First-principles data

Within RPBE on rescaled rev-vdW-DF2 geometries, substitutional Pd at the Ta site 4.0 Å below the Al-terminated Al3Ta(110) surface (remark: the same calculation in rev-vdW-DF2 missed its lab check on pure metals) is found to have a ΔE_sub (Pd from Pd(s), Ta to Ta(s)) of -0.04 eV.

A C(O)-Mg(Al) pair in corundum (aluminum oxide) (charge 0, spin 1/2, about C1 symmetry, nucleus: Al with 5 O at 1.79 to 2.06 Å and 1 C at 2.00 Å, 2.0 Å from the atom with the most spin) was studied in HSE06 hybrid DFT (remark: the isotropic part lacks core polarization), where its smallest-magnitude principal component of A(²⁷Al) equals 9.18 MHz, its principal ²⁷Al hyperfine coupling of second-largest magnitude equals 9.46 MHz and its largest-magnitude principal value of the ²⁷Al hyperfine tensor equals 26.0 MHz.